DFT results

transition-state theory on RPBE//r²SCAN+rVV10 gives the reaction H* + H* → H2(g) (recombinative desorption) at the two atoms of one dimer (Ge-H and Ge-H) on H-covered Si(001)-2×1, with its top layer of Ge (2.36 nm² simulation cell) (remark: r2SCAN+rVV10 missed its lab check on barriers) a log10 of the rate constant of crossing the barrier in s⁻¹ (400 °C) of -1.4, a log10 of the rate constant of crossing the barrier in s⁻¹ (600 °C) of 2.1, a log10 of the rate constant of crossing the barrier in s⁻¹ (800 °C) of 4.3 and a log10 of the rate constant of crossing the barrier in s⁻¹ (1000 °C) of 5.8.

transition-state theory on ωB97M-V//r²SCAN+rVV10 gives the reaction Hf-O-H* + SiCl4 → Hf-O-SiCl3* + HCl (next cycle's ligand exchange; following O-H* + HfCl4 → O-HfCl3* + HCl and then O-HfCl3* + H2O → O-HfCl2(OH)* + HCl and then O-HfCl2(OH)* + H2O → O-HfCl(OH)2* + HCl and then O-HfCl(OH)2* + H2O → O-Hf(OH)3* + HCl; the grafted Hf is bonded to one O and one OH of the surface) on α-cristobalite SiO2(101) surface with a single-silanol density of 4.9 nm⁻² (1.63 nm² simulation cell) (remark: r2SCAN+rVV10 missed its lab check on barriers) a log10 of the rate constant of crossing the barrier in s⁻¹ (from an intermediate, 300 °C) of 3.0 and a log10 of the rate constant of crossing the barrier in s⁻¹ (from an intermediate, 400 °C) of 4.4.

transition-state theory on r²SCAN+rVV10 gives the etch step (*Si)3SiH + HF(g) + NH3(g) → (*Si)3SiF + H2(g) + NH3(g) (HF replacing H, with NH3 as the proton's relay) on Si(111) covered by 1 ML H (one per top Si atom) (in-plane supercell area: 1.15 nm2) (remark: this method missed its lab check on barriers) a log10 of the rate constant of crossing the barrier in s⁻¹ (from the adsorbed state, 25 °C) of -1.0, a log10 of the rate constant of crossing the barrier in s⁻¹ (from the adsorbed state, 250 °C) of 4.1 and a log10 of the rate constant of crossing the barrier in s⁻¹ (from the adsorbed state, 600 °C) of 6.7.